Mo [Im-3m], Al-Al pair (Al on Mo's site), 108-site supercell, 4.46 Å apart, on lattice sites 4.46 Å apart, sharing 2 host neighbours / PBEsol on rescaled r2SCAN geometries (remark: the same calculation in r2SCAN missed its lab check on indium's pairs in Cu and Ag; may not be converged with the k-mesh) / E_bind (> 0 attractive, < 0 repulsive) -0.038 eV